## W_Ga with added H near the a-SiO2/a-InGaZnO4 interface, 0.3 Å into the a-InGaZnO4 from interface 1
r2SCAN results
remark: one site in one model; one charge is only metastable; the glass itself may hold the carrier; the passivant doesn't stay bonded at the defect; includes a wider rearrangement of the stack; not checked against measurements
Et − Ev (+1/0), a-InGaZnO4: 2.39 eV